First-principles data

Within r²SCAN+rVV10//rev-vdW-DF2, the dissociation of adsorbed Si₂H₆ into adsorbed SiH₃SiH₂ and H on N(CH₃)₂-precovered Mo(110) (2.7 N(CH₃)₂ per nm²) (periodic surface cell of 1.12 square nanometres) (remark: the same calculation in rev-vdW-DF2 missed its lab check on clean surfaces' barriers; the layer rearranges into a higher form than its reference, and a lower one may exist; an adsorbate has partly split; an adsorbed state may be short-lived; no saddle was found on the path; a reactant or product has no intact minimum; further bonds break past the saddle) is found to have an energy of the proposed path's top above the separately adsorbed products of 4.15 eV. the dissociation step O₂(a) → 2 O(a) over Ru(0001) with an acac surface density of 2.5 nm⁻² (1.59 nm² cell, acac: acetylacetonate) was studied in rev-vdW-DF2 (remark: this method missed its lab check on clean surfaces' barriers; the barrier may be far too high, as the top wasn't joined to the reactant; no saddle, as the path falls straight to the products), where its energy of the proposed path's top above the separately adsorbed products equals 3.73 eV. Within rev-vdW-DF2, the reaction SiH4* → SiH3* + H* on Rh(111) precovered with 4.0 Cl per nm² (1.01 nm² cell) (remark: this method missed its lab check on clean surfaces' barriers; an adsorbed state may be short-lived; no saddle was found on the path; further bonds break past the saddle) is found to have an energy of the proposed path's top above the separately adsorbed products of 1.85 eV.